Crystal; Symmetry; Theory; Result
Ti2VB4; Immm, no. 71; r²SCAN; "reflectivity for light of wavelength 450 nm 44 %; reflectivity for light of wavelength 550 nm 49 %; reflectivity for light of wavelength 633 nm 52 %; reflectivity for light of wavelength 650 nm 53 %"
AgSn2Sb; R-3m, no. 166; r²SCAN+rVV10; "occupation n_4d per Ag atom 9.8; band center ε_4d − EF of occupied Ag states -5.14 eV; occupation n_5s per Sn atom 1.7; band center ε_5s − EF of occupied Sn states -6.84 eV; occupation n_5p per Sn atom 2.5; band center ε_5p − EF of occupied Sn states -3.02 eV"